| crystal | system | method | result |
|---|---|---|---|
| [Sn(C2H4O2)(OH)(H2O)2]⁺(aq) | distorted seesaw, singlet, ligand bound by 1 carboxyl O, protonated at carboxyl O; ligand, in any protonation state: acetate | ωB97M-V/SMD//B3LYP-D4 with no outer waters | Wiberg index of the tin–carboxyl oxygen bond 0.27; bond order between tin and coordinated OH⁻ from Wiberg analysis 0.58; smallest WBI between Sn and a coordinated water molecule 0.24; maximum Sn–OH₂ Wiberg bond index 0.31 |
| uncharged aqueous species [Sn(C2H4NO2)(OH)3(H2O)] | distorted octahedral, singlet, ligand bound by 1 amine N and 1 carboxyl O; ligand, in any protonation state: glycinate | ωB97M-V/SMD//B3LYP-D4 with no outer waters | Wiberg index of the tin–carboxyl oxygen bond 0.41; Wiberg bond order between tin and the ligand's amine nitrogen 0.39; lowest Sn–OH Wiberg bond index 0.60; maximum Sn–OH Wiberg bond index 0.63; Wiberg bond index (WBI) of the Sn–water bond 0.25 |